With DFT (r2SCAN), we obtain for SrPt8P2 (C2/m) a computed energy gap including spin-orbit interaction of 0.00 eV.
Calculations on Ca2Ni3PtSb4 (P-4m2) with DFT (r2SCAN) yield a Ni–Sb nearest-neighbor distance of 2.47 Å, a Pt–Sb nearest-neighbor distance of 2.64 Å and a Ca–Ni nearest-neighbor distance of 3.32 Å.
With DFT (r2SCAN), we obtain for Mg2ZrZn (P4mm) a bulk elastic modulus of 61 GPa.
With r²SCAN+rVV10, we obtain for Ba2Pt3AgSb4 (P-4m2) an enthalpy of formation of -0.83 eV/atom.
Calculations on GaCrSe3 (P21/m) with r²SCAN+rVV10 yield an electron effective mass of 1.90 mₑ.
Calculations on Cs3Pm2TbSe6 (C2/m) with r²SCAN+rVV10 yield an enthalpy of formation of -2.04 eV/atom.
With r²SCAN shifted to the HSE06 gap, we obtain for FrK2CoO2 (I4/mmm) an ordinary refractive index at 589 nm of 2.21 and a refractive index nc at 589 nm of 1.90.
Calculations on Ba2LaAg3O6 (P4/mmm) with DFT (r2SCAN) yield a La NQCC (absolute value) of 9.37 MHz and a highest-frequency La NQR line of 2.01 MHz.
With r²SCAN+U, we obtain for SrCu(TeO3)2 (C2/c) a hull distance of 50 meV/atom, a D_calc of 5.03 g/cm3 and a formation energy with SOC of -1.588 eV/atom.
With DFT (r2SCAN), we obtain for PdCu3Zn (C2/m) a 400–700 nm absorption cross section per volume of a sphere in water in the small-particle limit of 26 μm²/μm³ and a 700–1350 nm absorption cross section per volume of a sphere in water in the small-particle limit of 2.8 μm²/μm³.
Calculations on ordered V3Ga0.5Al0.5 (Amm2) with DFT (r2SCAN) yield a shear elastic modulus of 82.4 GPa, a Young's modulus of 210 GPa, a Poisson ratio of 0.27, a D_calc of 6.10 g/cm3, a B of 154 GPa and an A^U of 0.39.
Calculations on TlAcO3 (P21/m) with DFT (r2SCAN) yield a shear elastic modulus of 32.7 GPa, a Young's modulus of 87.4 GPa, a Poisson ratio of 0.33, a D_calc of 8.15 g/cm3, a B of 87.1 GPa and an A^U of 0.54.